DFT results

Calculations on the transfer of one chlorine atom from CoCl<sub>2</sub>* to the surface, leaving CoCl*, on Al/Co-terminated CoAl(110) with Co preadsorbed at an areal density of 17.6 nm⁻² (slab area 0.91 × 10⁻¹⁴ cm² per cell) with harmonic transition-state theory on optB88-vdW//rev-vdW-DF2 (remark: the same calculation in rev-vdW-DF2 missed its lab check on clean surfaces' barriers; an adsorbed state may be short-lived; the barrier may be too high, as the path starts above the reactants' lowest state) yield a log10 of the reverse rate constant in s⁻¹ at 300 °C, per site at unit coverages of 8.1.

Calculations on the elementary step cyclo[CH<sub>2</sub>CH<sub>2</sub>CHCHCH]* → CpH* + H* over Ir(100) with r²SCAN+rVV10//rev-vdW-DF2 (remark: not checked against measurements) yield a reaction energy for separately adsorbed reactants and products of -0.92 eV.

Calculations on interstitial Cl in vanadium aluminum carbide (space group P6<sub>3</sub>/mmc) (HCl and H<sub>2</sub> partial pressures of 1 bar each, compound formation neglected) with r²SCAN+rVV10 on rescaled r²SCAN geometries (remark: not checked against measurements) yield a log₁₀ c<sub>eq</sub> (dissolved Cl atoms per host atom, T = 100 °C) of -60.8, a log₁₀ c<sub>eq</sub> (dissolved Cl atoms per host atom, T = 400 °C) of -36.3 and a log₁₀ c<sub>eq</sub> (dissolved Cl atoms per host atom, T = 800 °C) of -24.9.

Calculations on interstitial O beneath the Si-terminated C49-TiSi<sub>2</sub>(021) surface (axes a < c < b, 1.2 O atoms/nm², most stable site 2.37 to 4.73 Å deep) with rev-vdW-DF2 (remark: the real surface would probably be partly covered by its own adatoms) yield a vertical offset of O above the highest atoms of the clean substrate of -3.74 Å, a d<sub>min</sub>(O–Si) of 1.70 Å, a d<sub>min</sub>(O–Ti) of 2.08 Å and a net charge on oxygen (Bader partitioning) of -1.65 e.

Calculations on the Al-Mg pair (Al<sub>Si</sub>–Mg<sub>Si</sub>) in 4H-silicon carbide (4H polytype, charge 0, spin 3/2, on the hexagonal site of Si and the quasi-cubic site of Si, about Cs symmetry, nucleus: C with 2 Si at 1.83 Å, 1 Al at 1.96 Å and 1 Mg at 2.10 Å, with the most spin) with HSE06 yield an isotropic ¹³C hyperfine coupling constant of 12.0 MHz, a dipolar ¹³C hyperfine coupling constant T (A∥ = a<sub>iso</sub> + 2T) of 16.3 MHz, a spin density integrated over the atom's Voronoi cell of 0.554 electrons, a s-projected spin magnetization within the atom's PAW sphere of 0.015 electrons and a l = 1 component of the spin population in the atom's PAW sphere of 0.298 electrons.

With r2SCAN, we obtain for interstitial O at the full screw dislocation core in gallium arsenide (space group F-43m) (Burgers vector 1/2⟨110⟩, line along ⟨110⟩, core structure: glide set, reconstructed with a double period, one defect per 16.0 Å of line) (remark: this method missed its lab check in Si) a segregation energy to the dislocation for charge state 0, sign chosen so that positive means attraction of 2.21 eV.

Calculations on a gain peak (mostly the antisymmetric C-H stretch of CH3 bonded to Pt) in the infrared difference spectrum (after less before, reacting groups only, field normal to the surface, 20 cm-1 line width) of the step Pt(MeCp)Me3 → C9H15Pt* + H* (Pt(MeCp)Me3 dissociates at a C-H bond of the ring's methyl) on bare Ru(0001) (1.0 nm² cell) with r²SCAN+rVV10 (remark: such values missed their lab check in r2SCAN+rVV10; the product may have lower forms) yield a wave number (harmonic) of 3122 cm⁻¹.

With PBEsol on r²SCAN geometries, we obtain for one impact of a neutral 25 eV O atom on amorphous SiO2 with 1.4 free OH per nm² (incident along the normal, aimed at a point 0.1 Å from the highest Si atom, on a line that passes 1.28 Å from O at the top and 1.96 Å from H 0.1 Å above the top, slab at 0 K) (remark: not checked against measurements; one trajectory, not a mean; a learned potential made the glass) a permanent energy change of the relaxed substrate and any sputtered or scattered species at rest, referenced to the unbombarded substrate and free projectile of 2.00 eV.